Calculated properties

zincblende SiGe, complex formed by the O interstitial and a Ge monovacancy (O(i)–V(Ge)), chemically ordered alloy, total spin moment of 0 μ_B in the 0 charge state and 1 μ_B in the -1 charge state, with the -1 state in a metastable geometry; HISS (remark: from an extrapolated curve; such barriers missed their lab check, and real ones can be far lower); classical capture barrier from the configuration-coordinate curves (electron capture at charge 0): 0.20 eV
cubic copper (Fm-3m, no. 225), solute element Mg at the (100)-oriented free surface, unreconstructed vicinal (9 -1 1) surface, steps along [011], terrace width 11.4 Å, one Mg per 7.6 Å of step length, relative to Mg substituting for a surface-layer Cu atom at the terrace center; PBEsol (remark: not checked against measurements); site energy (in place of a step-edge Cu atom): 0.02 eV; site energy (in place of a top-layer Cu atom at the step's foot): 0.32 eV; site energy (attached to the step as an adatom, with the extra Cu atom at the bulk's energy): 0.08 eV; site energy (as an adatom on the terrace, with the extra Cu atom at the bulk's energy): 0.62 eV
vitreous GeSe2, one NH3 molecule, at the limiting aperture of a single model cell, centered 2 Å from the closest atom of the undeformed glass, with a nearest contact of 2.40 Å from diffusant H to network Se; PBE0-D3(BJ) on r²SCAN+rVV10 geometries (remark: not checked against measurements; a learned potential made the glass; a lower path may be missing; the top is approximate, as no saddle converged); barrier to permeation (highest point of the easiest path through the glass, relative to the free gas): 0.25 eV
isolated slab with 6 metal-atom layers built from bulk ferroelectric Pca21 Hf0.5Zr0.5O2 in the (100) orientation, polar c axis, alternate Hf and Zr layers, 1 × 2 in-plane cell, bare surfaces, 1 Mg-for-Hf substitution and 1 O vacancy per 51 Å² cell, dopants in the outermost cation plane at the face that had the lower vacuum level before doping; one-shot HSE06 on r²SCAN+rVV10 orbitals and geometries (remark: the same calculation in r2SCAN+rVV10 missed its lab check; the doped film is only metastable with the dopants in the middle; includes a rearrangement of a face with the dopants in the middle); segregation energy from the film's middle (negative if favorable): -1.260 eV per Mg
the reaction Ru(chd)* → Ru(cyclo[CH2CHCHCHCHCH])* + H* on Ru(10-15) precovered with 13.3 O per nm², 1.35 nm² cell, chd: 1,3-cyclohexadiene; harmonic transition-state theory on rev-vdW-DF2 (remark: this method missed its lab check on clean surfaces' barriers; the layer rearranges into a higher form than its reference, and a lower one may exist; the barrier may be too high, as the path starts above the reactants' lowest state; the search may have missed a lower arrangement of the layer; the barrier may be too low, as DFT didn't follow the whole path); log10 of the forward rate constant in s⁻¹ (200 °C): 5.7; log10 of the forward rate constant in s⁻¹ (300 °C): 7.1; log10 of the forward rate constant in s⁻¹ (400 °C): 8.1; log10 of the backward rate constant in s⁻¹ (300 °C, per site at unit coverages): 12.5
a bilayer of α-In2Se3-type Ga2Te3 (fourfold side down) sliding from AbBcA BcCaB to AbBcA CaAbC stacking, sites lettered from the bottom, anions in capitals; r²SCAN+rVV10 (remark: not checked against measurements); magnitude of the electrostatic potential step across a lone α-In2Se3-type Ga2Te3 layer on this lattice: 0.88 V
single Bi adatom at a close-packed step of Al(100); transition-state theory on PBEsol with r²SCAN+rVV10's prefactor (remark: the same calculation in r2SCAN+rVV10 missed its lab check on barriers; the prefactor is assumed, and may be tenfold off); rate per path of descending the step by exchange (25 °C): 3.7e-05 s⁻¹; rate per path of descending the step by exchange (100 °C): 0.080 s⁻¹; rate per path of descending the step by exchange (250 °C): 500 s⁻¹; rate per path of descending the step by exchange (400 °C): 63000 s⁻¹
orthorhombic molybdenum mononitride (Pnma, no. 62), Br interstitial (Br(i)), minimum-energy position, for HBr decomposing to dissolved Br and free H2; RPBE on rescaled r²SCAN geometries (remark: not checked against measurements; the defect's cell may have distorted, which slightly raises its energy; the small cell strains the interstitial, raising its energy); solution energy (without zero-point energy): 8.50 eV; solution energy (with zero-point energy from r2SCAN): 8.53 eV